Simulation summary

(112) AgReO4 surface (space group #88) | r2SCAN | valence band maximum below the vacuum level: 7.34 eV
AgZn2BO4 (space group Pmn21), (010) surface | r2SCAN | valence band maximum below the vacuum level: 5.60 eV
(101) Cd2GeS4 surface (space group #121) | r2SCAN | valence band maximum below the vacuum level: 6.60 eV
(011) Tl3BSe3 surface (space group #11) | r2SCAN | valence band maximum below the vacuum level: 4.77 eV
(0001) HfZr2Se6 surface (space group #164) | r2SCAN | valence band maximum below the vacuum level: 5.98 eV
(100) wurtzite-derived Zn2SbN3 surface | r2SCAN+rVV10 | valence band maximum below the vacuum level: 5.82 eV
(100) YAlN2 surface (space group #33) | r2SCAN | valence band maximum below the vacuum level: 3.22 eV
(0001) K2Ca(SeO3)2 surface (space group #166) | r2SCAN+rVV10 | valence band maximum below the vacuum level: 4.66 eV